| compound | symmetry | method | remark | magnetic moment [μB per atom] |
|---|---|---|---|---|
| orthorhombic CsMo$_2$SbO$_8$ | Pcc2, #27 | r2SCAN | - | 0.0 |
| Mg2RhH6 | Fm-3m | r2SCAN+rVV10 | - | 0.0 |
| rhombohedral H$_3$AsO$_3$ | R3, #146 | r2SCAN+rVV10 | - | 0.0 |
| cubic TcPdAl$_2$ | Fm-3m, #225 | PBE | - | 0.0 |
| trigonal NaCaAlF$_6$ | P312, #149 | r2SCAN | - | 0.0 |
| cubic Pb$_2$Nd$_2$O$_7$ | Fd-3m, #227 | r2SCAN | 4f moments left out | 0.0 |
| orthorhombic CuZn | Pnma, #62 | r2SCAN | - | 0.0 |
| tetragonal BeHCl | I-4m2, #119 | r2SCAN | - | 0.0 |
| monoclinic Na$_2$CoAlO$_4$ | P2/m, #10 | r2SCAN+rVV10 | - | 0.0 |
| monoclinic AgNbMoO$_6$ | P2$_1$, #4 | PBE0 | - | 0.0 |
| kyawthuite (BiSbO$_4$) | - | r2SCAN+D4 | - | 0.0 |
| LuRu | Pm-3m | r2SCAN | - | 0.0 |
| double perovskite Ca$_2$AlNbO$_6$ | - | r2SCAN | - | 0.0 |
| Mg2P2Se6 | P21/c | r2SCAN+rVV10 | - | 0.0 |
| Rb2Sn2Te3 | I213 | PBE | - | 0.0 |
| orthorhombic CsHgSbSe$_3$ | Cmc2$_1$, #36 | r2SCAN+rVV10 | - | 0.0 |
| Pd6Sb2As | P-62m | r2SCAN | - | 0.0 |
| hexagonal Sr$_3$CrN$_3$ | P6$_3$/m, #176 | r2SCAN | - | 0.0 |
| monoclinic KNbO$_3$ | C2/m, #12 | r2SCAN | - | 0.0 |
| trigonal Lu$_2$O$_2$S | P-3m1, #164 | HSE06+D3 | - | 0.0 |
| orthorhombic Mg$_2$RuRh | Pmmn, #59 | r2SCAN | - | 0.0 |
| Ba7Be2O6Te3 | R-3m | r2SCAN | - | 0.0 |
| BaMg2Sn2 | P4/nmm | r2SCAN | - | 0.0 |
| rhombohedral Zr$_2$CN | R-3m, #166 | r2SCAN+rVV10 | - | 0.0 |
| hexagonal Cu$_2$Al | P-62m, #189 | r2SCAN | - | 0.0 |
| YCuAl2 | Cmcm | r2SCAN | - | 0.0 |
| NbSe3 | P21/m | r2SCAN | - | 0.0 |
| orthorhombic HfTi$_2$C | Cmmm, #65 | PBEsol | - | 0.0 |
| Cs$_2$AgSbCl$_6$ double perovskite | - | r2SCAN+rVV10 | - | 0.0 |
| monoclinic ordered CdI$_{0.5}$Br$_{1.5}$ | Pm, #6 | HSE06+D3 | - | 0.0 |
| hexagonal Ta$_3$AlC$_2$ | P6$_3$/mmc, #194 | r2SCAN | - | 0.0 |
| hexagonal Li$_4$CaAs$_2$ | P6$_3$/mmc, #194 | r2SCAN | - | 0.0 |